Computed values

## triclinic Br1 Cl5 Cs1 In2 Y1 [P1, No. 1]
r2SCAN results
G_VRH: 2.77 GPa
polycrystalline Young's modulus (Hill): 7.07 GPa
highest zone-center phonon frequency of the computed cell: 254.5 cm-1
mixing enthalpy with respect to R3 CsYIn2Cl6 and R3 CsYIn2Br6: -10.91 meV atom⁻¹
Hill-averaged Poisson ratio: 0.278
polycrystalline P-wave velocity: 1.665 km s⁻¹

## monoclinic Ge1 K2 Mg1 S2 Se2 [C2, No. 5]
PBEsol results
G_VRH: 14.25 GPa
polycrystalline Young's modulus (Hill): 36.03 GPa
highest zone-center phonon frequency of the computed cell: 371.6 cm-1
mixing enthalpy with respect to I-42m K2MgGeSe4 and I-42m K2MgGeS4: 4.958 meV atom⁻¹
Hill-averaged Poisson ratio: 0.264
polycrystalline P-wave velocity: 3.654 km s⁻¹

## tetragonal Cu2 Nb1 Pt1 [P4/mmm, No. 123]
SevenNet-l3i5 (machine-learned potential) results
remark: doubtful: it relaxed to a cell whose proportions differ from the given one's by over 8%
G_VRH: 35.43 GPa
polycrystalline Young's modulus (Hill): 98.19 GPa
elastic stiffness constant C11: 198.7 GPa
elastic stiffness constant C12: 145.0 GPa
elastic stiffness constant C13: 125.0 GPa
elastic stiffness constant C33: 143.0 GPa

## rhombohedral ordered In0.8Ga0.2P [R3m, No. 160]
GFN1-xTB (tight binding) results
G_VRH: 27.67 GPa
polycrystalline Young's modulus (Hill): 73.25 GPa
elastic stiffness constant C11: 108.3 GPa
elastic stiffness constant C12: 49.62 GPa
elastic stiffness constant C13: 45.96 GPa
elastic stiffness constant C33: 123.3 GPa

## Li6YLuSb4 [C2/m]
PET-OMAD-S (machine-learned potential) results
G_VRH: 29.28 GPa
polycrystalline Young's modulus (Hill): 72.24 GPa
Hill-averaged Poisson ratio: 0.234
polycrystalline P-wave velocity: 3.961 km s⁻¹
polycrystalline transverse sound velocity: 2.335 km s⁻¹
Debye characteristic temperature from elastic data: 281.8 K

## tetragonal Lu6 O2 Pb3 [I4/mmm, No. 139]
MACE-MPA-0 (machine-learned potential) results
G_VRH: 30.02 GPa
polycrystalline Young's modulus (Hill): 76.83 GPa
elastic stiffness constant C11: 95.55 GPa
elastic stiffness constant C12: 55.91 GPa
elastic stiffness constant C13: 25.87 GPa
elastic stiffness constant C33: 116.4 GPa

## orthorhombic C1 Hf3 N3 Ta1 [Pmmm, No. 47]
MACE-MPA-0 (machine-learned potential) results
G_VRH: 149.9 GPa
polycrystalline Young's modulus (Hill): 386.4 GPa
Hill-averaged Poisson ratio: 0.289
polycrystalline P-wave velocity: 6.040 km s⁻¹
polycrystalline transverse sound velocity: 3.292 km s⁻¹
Debye characteristic temperature from elastic data: 483.4 K

## tetragonal ordered Ba0.5Sr0.5F2 [P4/mmm, No. 123]
PBEsol results
G_VRH: 29.58 GPa
polycrystalline Young's modulus (Hill): 77.41 GPa
elastic stiffness constant C11: 104.8 GPa
elastic stiffness constant C12: 47.73 GPa
elastic stiffness constant C13: 47.17 GPa